Computed values

molecular O2 trapped interstitially in an amorphous In/Ga/Zn oxide, In:Ga:Zn = 2:1:3, charge 0, as a triplet O2 molecule, with O bonded to no metal, and O bonded to Zn at 2.39 Å by DFT-r2SCAN (remark: a learned potential made the glass) => distance between the two bonded oxygen atoms 1.237 Å, harmonic wavenumber of the highest localised defect vibration (host immobilised) 1353 cm⁻¹, average partial charge of that oxygen from Bader analysis -0.14 e